First-principles data

## VSbO2F6 [P-1, #2]
r2SCAN+rVV10 results
valence band DOS mass: 19 mₑ
effective density of states for holes at T = 300 K: 2.1e+21 cm^-3
valence-band separation E_v1 − E_v2: 0.19 eV